Simulation summary

SnOs (P2<sub>1</sub>3) by Boltzmann equation in r2SCAN => max-to-min anisotropy ratio of the phonon thermal conductivity at room temperature from r²SCAN BTE calculations 1.00, κ<sub>lat</sub> along the lowest-conductivity axis (T = 300 K, BTE, r²SCAN) 3.41 W/(m K), mean relative phonon linewidth at room temperature (r2SCAN) 1.5 %, κ<sub>l</sub>,avg (300 K, phonon BTE, r2SCAN) 3.41 W/(m K)
SnHfS<sub>3</sub> (Pnma) by G₀W₀@r2SCAN => N<sub>v</sub>*K* (electrons, G_0W_0) 3.3, smallest principal electron effective mass (G₀W₀) 0.24 m_0, G0W0 electron effective mass along the heaviest direction 3.74 m_0, assured G₀W₀ conduction-band complexity factor 3.3, assured DOS mass m<sub>d</sub>* for electrons from G₀W₀ 1.41 m_0